Calculated properties

3C-SiC (space group No. 216), substitutional B on the Si site neighboring antisite C on the Si sublattice, 3C host, defect with charge 0 and Cs point-group symmetry; r2SCAN meta-GGA; carbon–carbon bond distance (shortest in the defect centre) 1.578 angstrom; interatomic distance d_B–C from the defect B, averaged over 3 adjacent C atoms 1.649 angstrom; net μ_spin 1 μB